Simulation summary

At the LAK level, N substituting for O in a stack of amorphous SiO2 sandwiched between TaN(001) electrodes, with 4.0 nm⁻² of excess O (9.5 Å from the electrode's outer plane at interface 1, in the amorphous SiO2, at a site bonded to 2 Si, 8.0×10¹³ per cm²) (remark: one site in one model; a level is partly filled, so the charge isn't a whole one) shows a number of electrons the electrode gains from the defect, from Bader analysis of -0.32 and a Bader partial charge of N of -2.21 e.
According to HSE, B interstitial in an Ru(0001)/amorphous Al2O3/Ru(0001) stack (1.5 Å from the electrode's outer plane at interface 1, 10.5×10¹³ per cm²) (remark: one site in one model; run without spin) has a number of electrons the electrode gains from the defect, from Bader analysis of 0.93 and a Bader partial charge of B of 1.53 e.
According to r²SCAN, interstitial B in a stack of amorphous Al2O3 between TiN(001) electrodes with 5.2 more O per nm² (2.5 Å from the electrode's outer plane at interface 1, 8.6×10¹³ per cm²) (remark: one site in one model) has a number of electrons the electrode gains from the defect, from Bader analysis of 1.03, a shortest bond length of the B atom, to O of 1.350 Å and a Bader partial charge of B of 2.43 e.